Tl2LiAgIBrCl2 [Pmm2] was studied in hybrid DFT (HSE06), where its mean nearest-neighbor distance d_NN(I) equals 3.007 Å.